DFT results

HSE06 run on V_Si near the SiO2/Si(110) interface, 4.7 Å into Si from interface 1, 4-fold Si-coordinated site (remark: one site in one model; one charge is only metastable; a nearby site is lower; a lower state of another sort isn't counted; this method missed its lab check) finished: transition level above valence band of amorphous SiO2 (+1/0) = 3.37 eV, transition level below conduction band of amorphous SiO2 (+1/0) = 4.10 eV
HSE06 run on interstitial hydrogen close to the interface of o-Hf0.5Zr0.5O2(100) with amorphous SiO2, 4.1 Å into the orthorhombic Hf0.5Zr0.5O2 from interface 1, bonded to 1 O at charge +1, bonded to 1 Hf + 1 Zr at charge -1 (remark: one site in one model; a metastable level; the H stays a proton, with its electrons on the stack's own atoms; this method missed its lab check) finished: transition level above valence band of amorphous SiO2 (0/-1) = 3.26 eV, transition level below conduction band of amorphous SiO2 (0/-1) = 4.21 eV
HSE06 run on O-vacancy defect near the SiO2–4H-SiC(1-100) interface, within a-SiO2, 0.3 Å beyond interface 2, first shell of 2 Si (remark: one site in one model; a metastable level; this method missed its lab check) finished: transition level above valence band of amorphous SiO2 (+1/0) = 2.61 eV, transition level below conduction band of amorphous SiO2 (+1/0) = 4.86 eV